Compound	Space group	System	Method	Remark	Result
YScO3	R3, rhombohedral	Pb replacing Sc (PbSc) (site 2 of 2), 1 in 8	r²SCAN+rVV10	-	total spin moment per cell 1 μ_B; max. atomic spin moment m_s 0.185 μ_B
YNiIn	P31m, trigonal	-	DFT (r2SCAN)	-	density of states within about 0.4 eV of the Fermi energy 0.681 states/eV per atom
Ta2Nb4As3P3	Imm2, orthorhombic	neutral Ta vacancy defect (VTa) (next to 2 As and 4 P), 48-atom cell	DFT (LDA)	-	density of states within about 0.4 eV of the Fermi energy 0.411 states/eV per atom
In2Al4PSb5	P1, triclinic	neutral In vacancy defect (VIn) (next to 1 P and 3 Sb), 24-atom cell	mBJ	-	calculated largest gap near E_F 0.603 eV; calculated occupied-unoccupied gap 0.000 eV
Ta2WCN2	P3m1, trigonal	neutral Ta-on-W antisite defect (TaW), 24-atom cell, from the pure elements	PET-OMAD-S (machine-learned potential)	-	defect formation energy -1.11 eV
Nb2VMo	F-43m, cubic	Hf replacing vanadium (Hf_V), 1 in 8	DFT (r2SCAN)	-	density of states within about 0.4 eV of the Fermi energy 1.188 states/eV per atom
La2Ni2GeAs	P-6m2	neutral Ge-on-As antisite, 24-atom cell, from the pure elements	DFT (LDA)	doubtful: it includes the strain energy of another functional's geometry	defect formation energy 1.23 eV
HfZr2 (10-11) surface	P6/mmm, hexagonal	10.0 Å film	r²SCAN+SOC	-	density of states within about 0.2 eV of the Fermi energy 1.287 states/eV per atom